HSE06+D3 gives an ultrathin sheet of triclinic GaSe2 (P-1) (2L) a conduction band minimum below the vacuum level of 3.7 eV.
r²SCAN+D3(BJ)-ATM gives a (100)-oriented surface of orthorhombic KHg2AlS4 (I222) (t_film = 12.8 Å) a conduction band minimum below the vacuum level of 4.1 eV.
GAM gives a (010)-oriented surface of monoclinic HgSn3SbP (P21/m) (t_film = 4.0 Å) a conduction band minimum below the vacuum level of 4.1 eV.
r²SCAN predicts that a (100)-oriented surface of monoclinic ordered TlBr0.8I0.2 (C2/m) (t_film = 20.3 Å) has a conduction band minimum below the vacuum level of 2.9 eV.
Experiment gives CdSe (wurtzite, P63mc) an electron affinity of 4.95 eV (300 K). GGA-PBEsol gives a (100)-oriented surface of tetragonal cadmium(II) selenide (CdSe) (P42/mnm) (t_film = 11.1 Å) a conduction band minimum below the vacuum level of 4.5 eV.
MS-B86bl gives the (100) surface of Pb4SnSSe4 (I4/m) (9.5 Å film) a conduction band minimum below the vacuum level of 3.4 eV.
TM predicts that a (100)-oriented surface of orthorhombic SnGe5 (Cmc21) (12.3-Å-thick slab passivated with hydrogen) has a conduction band minimum below the vacuum level of 3.5 eV.
mBEEF gives a (100)-oriented surface of monoclinic dimagnesium tricarbide (Mg2C3) (C2/m) (t_film = 9.3 Å) a conduction band minimum below the vacuum level of 3.1 eV.